Within r2SCAN, SnSiGe2 (P-4m2, no. 115) is found to have a mixing energy relative to SiGe and SnGe in the F-43m structure of 49.30 meV per atom.
Sn3SiGe4 (P-43m, no. 215) was studied in RPBE (remark: doubtful: it includes the strain energy of another functional's geometry), where its mixing energy relative to SiGe and SnGe in the F-43m structure equals 31.97 meV per atom.
Within r2SCAN, SnSi3Ge4 (P-43m, no. 215) is found to have a mixing energy relative to SiGe and SnGe in the F-43m structure of 41.68 meV per atom.